| formula | symmetry | case | functional | remark | result |
|---|---|---|---|---|---|
| CoHf₂V₃ | R-3m, No. 166 | -1% uniaxial deformation along [11-20] | GGA-PBEsol | - | N(E) within ~0.2 eV of E_F 0.826 states/eV per atom; E(ε) − E(0) 0.744 meV per atom; axial stress under uniaxial loading (tensile positive) -1.492 GPa |
| Ga₂GeMg | P4/mmm, No. 123 | - | r²SCAN | doubtful: it relaxed to a cell whose proportions differ from the given one's by over 8% | N(E) within ~0.2 eV of E_F 0.388 states/eV per atom; Fermi velocity averaged over the Fermi surface 10.44 10⁵ m/s; G_VRH 12.37 GPa; Young's modulus (Voigt–Reuss–Hill average) 34.73 GPa; elastic stiffness c11 98.68 GPa; elastic stiffness c12 47.48 GPa |
| LaZrBi | P4/nmm | - | r²SCAN | - | N(E) within ~0.2 eV of E_F 0.929 states/eV per atom; G_VRH 31.99 GPa; Young's modulus (Voigt–Reuss–Hill average) 83.43 GPa; elastic stiffness c11 99.27 GPa; elastic stiffness c12 66.08 GPa; elastic stiffness c13 46.10 GPa |
| BaFeRhP2 | I-4m2 | +1% uniaxial strain along [001] | GGA-PBEsol | - | N(E) within ~0.2 eV of E_F 0.444 states/eV per atom; E(ε) − E(0) 0.607 meV per atom; axial stress under uniaxial loading (tensile positive) 1.036 GPa |
| Sn3Pb2Si3 | P3m1 | on the lattice of Sn3Ge2Si3 | r²SCAN | - | N(E) within ~0.2 eV of E_F 0.113 states/eV per atom |
| C₄Ti₄V | I4/m, No. 87 | with the lattice vectors of Ti₄HfC₄ | optB88-vdW | - | N(E) within ~0.2 eV of E_F 0.553 states/eV per atom |
| CsNaSb₂Sn₂ | P-3m1, No. 164 | - | r²SCAN | - | N(E) within ~0.2 eV of E_F 0.459 states/eV per atom |
| Si₆Ta₂Ti | C222, No. 21 | - | WC | - | N(E) within ~0.2 eV of E_F 0.245 states/eV per atom |
| AlNb | P-6m2, No. 187 | - | DFT-LDA | - | N(E) within ~0.2 eV of E_F 0.750 states/eV per atom; Fermi velocity averaged over the Fermi surface 4.578 10⁵ m/s |
| CoSi₂WZr | I-4m2, No. 119 | +3% biaxial (110) strain at constant perpendicular cell length | GGA-PBEsol | - | N(E) within ~0.2 eV of E_F 0.914 states/eV per atom; electron spin polarization in an energy window around E_F -29.89 %; largest local spin magnetic moment μ_spin 1.008 μB; E(ε) − E(0) 35.41 meV per atom; mean biaxial stress (tension positive) 11.71 GPa |
| V2WTa2 | R-3m | on the lattice of V2WMo2 | SCAN | - | N(E) within ~0.2 eV of E_F 1.155 states/eV per atom |
| AlGa₄Sr | P6/mmm, No. 191 | with the lattice vectors of SrMgGa₄ | r2SCAN+SOC | - | N(E) within ~0.2 eV of E_F 0.320 states/eV per atom |